Simulation summary

| Crystal | Space group | Case | Method | Result |
|---|---|---|---|---|
| barium osmium nitride (BaOsN) | P4/mmm | - | r2SCAN+D3 | V/N 21 Å³/atom |
| Be2TiO4 | I-42d | - | DFT-r2SCAN | V/N 9 Å³/atom |
| C1 Ga6 Si1 Ti2 | R-3m | wavelength: 532, thickness: 10 | DFT-PBEsol | chroma √(a*² + b*²) 3; flat-surface absorptance averaged over the solar spectrum 17 %; T_vis (daylight, 10 nm thick film) 10 %; width of the energy window where the principal components of Re ε differ in sign 0.00 eV; polarization contrast in reflectance at 532 nm 12 points |
| ordered CuIn0.5Ga0.5S2 | I-42m | - | DFT-HSE06 | calculated band gap Eg 1.4 eV |
| HfZrIr intermetallic | Fmmm | - | r2SCAN+rVV10 | V/N 20 Å³/atom |
| Rb2AuAs | Cmcm | - | r2SCAN+rVV10 | ρ 5.78 g cm⁻³; ΔE vs. competing phases -52 meV atom⁻¹; cohesive energy 2.72 eV per atom |
| Na3PO3Se | R3c | - | r2SCAN+rVV10 | ρ 3.08 g cm⁻³; ΔE vs. competing phases -12 meV atom⁻¹; cohesive energy 4.32 eV per atom |
| La2ScSi2 | P4/mbm | - | r2SCAN+rVV10 | ρ 4.96 g cm⁻³; ΔE vs. competing phases 9 meV atom⁻¹; cohesive energy 5.22 eV per atom; N(EF) 0.60 per eV per atom |